Sr₂Lu₂Cu₂Se₃S₃ in #8, +3% [010] uniaxial strain, lateral dimensions fixed / PBEsol / εs: 16.9
CdZn₃STe₃ in #160 / PBEsol (remark: without LO-TO splitting) / highest Γ-point phonon frequency: 258 cm^-1
Hf-Ga-Al compound HfGa₂Al in #139, in the unit cell of TaGa₂Al / r2SCAN / product of resistivity and electron mean free path in the ab plane: 14.88 10⁻¹⁶ Ω m² / ρ × λ parallel to the c axis: 14.32 10⁻¹⁶ Ω m²
Ca₃Ga₂P₄ (calcium gallium phosphide) in #15 / r²SCAN+SOC / enthalpy of formation: -1.05 eV/atom
NaCu2PSe2S2 in Fmm2 / HSE06 / theoretical density: 4.011 g/cm³ / mean NN distance: 2.256 Å / a: 8.266 Å / length of lattice vector b: 8.606 Å / c-axis length: 9.383 Å / average nearest-neighbor distance around S (CN = 3): 2.254 Å
L12-ordered CoPt₃, (001) plane strained biaxially by +3%, remaining dimensions unchanged / r2SCAN (remark: without LO-TO splitting) / highest Γ-point phonon frequency: 173 cm^-1
L21 TiCo₂Al, +2% uniaxial strain parallel to [110] / r2SCAN / computed band gap: 0.00 eV
Zr5CN4 in P-6m2 / PBEsol / mean atomic volume: 12.3 A^3/atom
Pd5Ag3 in Cmmm / r2SCAN / longest Ag–neighbour distance in the first coordination sphere: 2.847 Å
PdNiIn2 in Fm-3m / HSE06 / near-Fermi-level density of states (DOS, window half-width ≈ 0.2 eV): 0.292 states/eV per atom / average electron speed at the Fermi level: 11.86 10⁵ m/s
ordered Si₀.₅Sn₀.₅ in #69, under biaxial strain of +0.8% in the (010) plane / r2SCAN / a: 4.194 Å / length of lattice vector b: 9.899 Å / c-axis length: 11.08 Å / theoretical density: 4.238 g/cm³ / mean NN distance: 2.531 Å / shortest Si–X distance (X in the first shell): 2.432 Å
VZn3 in Fm-3m / PBEsol (remark: without LO-TO splitting) / highest Γ-point phonon frequency: 238 cm^-1
AgInSb (silver indium antimonide) in #69 / MACE-MPA-0 (machine-learned potential) / mean atomic volume: 24.4 A^3/atom
Rh-Co-Pt compound RhCo₃Pt₂ in #10 / TASK / computed band gap: 0.00 eV
BaAuAl2Ge in I4mm / r²SCAN+D3(BJ) / enthalpy of formation: -0.61 eV/atom
InGaAlN3 in P3m1 / PET-OMat-S (machine-learned potential) / Voigt–Reuss–Hill shear modulus: 85.98 GPa / polycrystalline Young's modulus (Hill): 217.2 GPa / C11: 280.0 GPa / C12: 87.38 GPa / C13: 74.05 GPa / C33: 346.5 GPa
AgCuIn₂Te₄ (silver copper indium telluride) in #121 / B3LYP / computed band gap: 0.92 eV
Mg4ZnS5 in I4/m / PBEsol / enthalpy of formation: -1.30 eV/atom
As4O7 in P-1 / LDA (remark: doubtful: it includes the strain energy of another functional's geometry) / enthalpy of formation: -1.22 eV/atom
Ti-Ag compound TiAg₃ in #194 / AM05 / near-Fermi-level density of states (DOS, window half-width ≈ 0.4 eV): 1.020 states/eV per atom / spin polarisation in the vicinity of the Fermi level: 16.02 % / maximum local spin moment: 0.564 μ_B
Ba₂AgCuS₄ (barium silver copper sulfide) in #123 / PET-OMAD-S (machine-learned potential) (remark: without LO-TO splitting) / highest Γ-point phonon frequency: 295 cm^-1
In₂Al₂As₃Sb in #25 / r2SCAN / hole conductivity effective mass (directional harmonic mean): 0.150 mₑ
YGaN₂ (yttrium gallium nitride) in #10 / HSE06 / electron effective mass m*: 0.18 mₑ
ordered AlAs₀.₂Sb₀.₈ in #160, under biaxial strain of -2.4% in the (0001) plane / r2SCAN / mean atomic volume: 27.2 A^3/atom